DFT results

| formula | symmetry | functional | powder d_eff [pm/V] | largest nonlinear optical coefficient d with fundamental and second harmonic polarised in the same direction [pm/V] | Miller coefficient [pm/V] |
|---|---|---|---|---|---|
| CuGaSeS | Cc, No. 9 | DFT (r2SCAN) | 31.3 | 61.2 | 0.079 |